DFT results

NiAl (space group Pm-3m), randomly placed V atoms on Al sites, 11.8 per 100 lattice sites, or 24% of the Al sites, begun with parallel moments | GGA-PBEsol | typical nearest-neighbour V–V separation 2.74 angstrom | typical distance d(V–Al) to the closest Al atom 2.83 angstrom | typical distance d(V–Ni) to the closest Ni atom 2.44 angstrom | typical nearest-neighbour Al–Al separation 2.83 angstrom | typical distance d(Al–Ni) to the closest Ni atom 2.45 angstrom | typical nearest-neighbour Ni–Ni separation 2.78 angstrom